Task: estimate the r²SCAN+rVV10 result for barium-doped Hf0.5Zr0.5O2 in the polar Pca2_1 phase, Ba on 6.25% of cation sites with compensating V_O on 3.12% of O sites ((111) film at 0% biaxial strain, one quasi-random Hf15Zr15Ba2O62 cell).
Answer: effective number of nearest neighbors of Ba 6.8, mean bond length around Ba 2.607 Å, effective number of nearest neighbors of Hf 6.6, mean bond length around Hf 2.126 Å, effective number of nearest neighbors of Zr 6.4 and mean bond length around Zr 2.138 Å

Q: What does r²SCAN+rVV10 give for Ba-doped antipolar orthorhombic Pbca HfO2 with 6.25% Ba on the cation sites and 3.12% charge-compensating O vacancies on the O sites (clamped to the polar phase's (111) plane at 0% biaxial strain, in its own lowest orientation, one quasi-random Hf30Ba2O62 cell)?
A: The effective number of nearest neighbors of Ba is 7.1, the mean bond length around Ba is 2.626 Å, the effective number of nearest neighbors of Hf is 6.6, the mean bond length around Hf is 2.128 Å, the effective number of nearest neighbors of O is 3.3 and the mean bond length around O is 2.128 Å.